Simulation summary

m-phase Hf<sub>0.5</sub>Zr<sub>0.5</sub>O<sub>2</sub> (P21/c) containing barium at 3.12% and tungsten at 3.12% of all cations, stress-free, one quasi-random Hf15Zr15BaWO64 cell
functional: r2SCAN+rVV10
effective coordination of W atoms: 6.3
mean W bond length: 1.975 angstrom
effective coordination of O atoms: 3.3
mean O bond length: 2.129 angstrom

interstitial F in a stack of amorphous HfO2 and amorphous SiO2 between TiN(001) electrodes with 1.7 more O per nm², 2.6 Å inside the electrode from interface 1 (with the amorphous HfO2), 8.6×10¹³ per cm²
functional: HSE06 hybrid DFT
remark: one site in one model; not checked against measurements
E<sub>form</sub> (E<sub>F</sub> = electrode Fermi level, μ referenced to molecular F<sub>2</sub>): 1.97 eV